Calculated properties

Task: estimate the r2SCAN+rVV10 with HSE06 band edges result for a bilayer with BiITe on top of In2Se3-oct.
Answer: band offset CBM(top layer) − CBM(bottom layer) 0.528 eV

Q: What does r2SCAN+U give for FeS2O6 (space group P-1, no. 2) (temp. 300 K)?
A: The percentage share of four-phonon interactions in the scattering of heat-conducting phonons is 9 and the wave-like tunneling share of κL in percent is 10.

Q: What does r2SCAN+SOC give for Mn2FeGe (space group F-43m, no. 216)?
A: The μ_orb of Fe (spins ∥ [1 −1 1]) is 0.053 μB, the μ_orb of Ge (spins ∥ [1 −1 1]) is -0.002 μB, the μ_orb of Fe (spins ∥ [110]) is 0.051 μB and the μ_orb of Ge (spins ∥ [110]) is 0.001 μB.

Task: estimate the PBE0 result for LaIr3 (space group R-3m, no. 166).
Answer: magnetic moment 0.00 Bohr magnetons per atom

Q: What does r2SCAN+SOC give for FeNi2 (space group Immm)?
A: The mL(Fe) with spins along the c direction is 0.059 μB and the Fe orbital magnetic moment (spin quantization axis along a) is 0.047 μB.

Q: What does r2SCAN+rVV10 give for Cs2AgHgCl6 (space group I4/mmm, no. 139)?
A: The Vzz(Hg) is -33.2 ×10²¹ V/m², the asymmetry parameter of the electric field gradient at Hg is 0.01, the Hg quadrupolar coupling magnitude is 311 MHz and the highest NQR transition frequency for Hg is 155 MHz.

Task: estimate the r2SCAN+rVV10 result for Pm-3m RuAl(110) on Ia-3d Y3Al5O12(110).
Answer: interface dipole 1.37 eV

Q: What does r²SCAN give for ZrRu3B2 (space group P6/mmm, no. 191)?
A: The universal elastic anisotropy index is 0.20.

Q: What does r²SCAN give for LaRhPtAl2 (space group P4/nmm, no. 129)?
A: The Vzz(Pt) is -3.02 ×10²¹ V/m² and the asymmetry parameter of the electric field gradient at Pt is 0.00.

Task: estimate the r²SCAN result for AgSbTeO6 (space group P-31c, no. 163).
Answer: Fröhlich polaron coupling constant for holes 3.99 and hole polaron binding energy 208 meV

Task: estimate the r2SCAN+rVV10 result for Sc4C3(100) on top of triclinic HfZrO4(001) [baddeleyite (001)].
Answer: interface dipole -1.40 eV

Task: estimate the r2SCAN with HSE06 band edges result for Nb on Sn's site in spinel Sn3N4 (space group Fd-3m) (site 8a at 0.12 0.12 0.12) (remark: further charges may be stable).
Answer: trap level Et − Ev (+/0) 1.63 eV and trap depth Ec − Et (+/0) 0.01 eV

Q: What does HSE give for Rb3Ce2MgS6 (space group C2/m, no. 12)?
A: The theoretical band-gap energy is 1.45 eV.

Task: estimate the r²SCAN result for SrMg4Au (space group Pmma).
Answer: Au quadrupolar coupling magnitude 65.1 MHz and highest NQR transition frequency for Au 37.1 MHz

Task: estimate the r²SCAN result for the 197Au Mössbauer spectrum of LaAuZn2Ge (space group I4mm).
Answer: Au quadrupole splitting -0.85 mm/s, Vzz(Au) -7.98 ×10²¹ V/m² and asymmetry parameter of the electric field gradient at Au 0.00

Q: What does r2SCAN shifted to the HSE06 gap give for CaAgW2O8 (space group P-1, no. 2)?
A: The refractive index n (λ = 589 nm) is 1.91.

Q: What does r2SCAN+SOC give for hole transport in SbAsTe3 (space group C2/m, no. 12) (remark: The undoped crystal's own electrons and holes change the coefficient by 10 μV/K or more up to 10¹⁸ per cm³ at 300 K, up to 10¹⁹ at 600 K and up to 10²⁰ at 900 K, and the second set's often at heavier doping and lower temperature too. Those values, of which some even have their sign reversed, hang on the gap, and on giving electrons and holes the same relaxation time. r2SCAN usually makes a gap too narrow. HSE06 gives these bands a gap of 0.35 eV)?
A: The Seebeck coefficient (1e+19 cm⁻³ doping, 900 K) is -26 uV/K.

Q: What does r2SCAN+SOC give for conduction electrons in cinnabar-type HgSe (remark: The undoped crystal's own electrons and holes change the coefficient by 10 μV/K or more up to 10¹⁸ per cm³ at 900 K, and the second set's often at heavier doping and lower temperature too. Those values hang on the gap, and on giving electrons and holes the same relaxation time. r2SCAN usually makes a gap too narrow. HSE06 gives these bands a gap of 1.40 eV)?
A: The highest power factor normalised by the relaxation time at 900 K with a Seebeck coefficient of magnitude no less than 100 microvolts per K is 38 ×10¹⁰ W/(m K² s).

Q: What does DD-RSH-CAM give for the Nb_Zr defect in Ca2ZrO4 (space group Pbam, no. 55)?
A: The trap depth Ec − Et (0/-) is 1.11 eV.

Q: What does r2SCAN+SOC give for YCo2Ni (space group R-3m)?
A: The MAE/V is 1.42 MJ/m³ and the magneto-crystalline anisotropy energy E_MCA is 0.26 meV per magnetic atom.

Q: What does r2SCAN with HSE06 band edges give for the Ti_Al defect in Ba2Al2O5 (space group Imma, no. 74) (site at 0 0 0, multiplicity 4, Wyckoff letter a) (remark: The perfect crystal gains by a distortion that a defect or a carrier set off in another calculation, so it is probably unstable at 0 K, and these numbers are for the undistorted form; Its formation energy is below zero at every Fermi level, so either the crystal takes up this defect in bulk, or a competing phase that would limit it isn't listed)?
A: The trap depth Ec − Et (0/-) is 0.02 eV.

Q: What does r2SCAN+SOC give for MgCoIn (space group Pmmm, no. 47)?
A: The MAE/V is 0.26 MJ/m³ and the magneto-crystalline anisotropy energy E_MCA is 0.095 meV per magnetic atom.

Q: What does r²SCAN give for La2HfPt3Ge4 (space group P-4m2, no. 115)?
A: The Hf quadrupolar coupling magnitude is 168 MHz and the highest NQR transition frequency for Hf is 36.0 MHz.

Q: What does r²SCAN give for the 197Au Mössbauer spectrum of Ti2AuAl3 (space group R-3m, no. 166)?
A: The Au quadrupole splitting is 0.75 mm/s, the Vzz(Au) is 7.03 ×10²¹ V/m² and the asymmetry parameter of the electric field gradient at Au is 0.00.

Task: estimate the r²SCAN result for Co2MnSe4 (space group Fd-3m).
Answer: Néel temperature TN 211 K, MFA critical temperature Tc 238 K, Curie-Weiss temperature θCW -62 K, spin-wave bandwidth 27 meV and largest spin-wave velocity 13 km/s

Task: estimate the HSE result for the Ta_In defect in zinc-blende InAs (space group F-43m, no. 216) (remark: further charges may be stable).
Answer: trap level Et − Ev (2+/+) 0.33 eV and trap depth Ec − Et (2+/+) 0.10 eV

Task: estimate the r2SCAN with HSE06 band edges result for Nb on Mg's site in LaMg2NbN4 (space group Pmn21) (in the growth that favours it most).
Answer: E_f(q = -3, EF = E_VBM) 13.83 eV

Task: estimate the r²SCAN result for Pd3Au2Zn4 (space group C2/m, no. 12).
Answer: Vzz(Au) 12.9 ×10²¹ V/m², asymmetry parameter of the electric field gradient at Au 0.28, Au quadrupolar coupling magnitude 171 MHz and highest NQR transition frequency for Au 86.6 MHz

Q: What does r²SCAN give for the 197Au Mössbauer spectrum of Ag5Au4Zn4 (space group I4/m, no. 87)?
A: The Au quadrupole splitting is 0.43 mm/s, the Vzz(Au) is 4.02 ×10²¹ V/m² and the asymmetry parameter of the electric field gradient at Au is 0.21.

Task: estimate the r2SCAN+SOC result for MoFeAs2 (space group Pmc21, no. 26).
Answer: MAE/V 0.79 MJ/m³, magneto-crystalline anisotropy energy E_MCA 0.30 meV per magnetic atom, magnetocrystalline anisotropy field μ₀H_A 4.5 T, magnetic hardness parameter κ 2.25 and theoretical maximum energy product 39 kJ/m³

Task: estimate the r2SCAN with HSE06 band edges result for the W_Nb defect in Sr4AlNbO8 (space group P21/c, no. 14).
Answer: 0–0 transition energy for hole capture starting from charge state 0 3.77 eV, Franck–Condon relaxation energy on hole trapping by the 0 charge state 0.77 eV, mean phonon energy of the q → q + 1 hole-capture transition with q = 0 73 meV, lower-bound Huang-Rhys factor for capture of a hole by the defect with charge 0 10.6, classical barrier for nonradiative hole capture in charge state 0 2.94 eV and photoluminescence peak energy for radiative recombination of a valence-band hole with the defect in charge state 0 3.01 eV

Q: What does r2SCAN+U+rVV10 give for FeCl6 (space group P-1, no. 2)?
A: The average electron effective mass is 3.00 m_e.